DFT results

Ru$_4$Co$_2$V$_2$Ta$_3$TiCaSb$_7$ [R3m] by GGA-PBEsol → net magnetic moment μ 0.0 μ_B/atom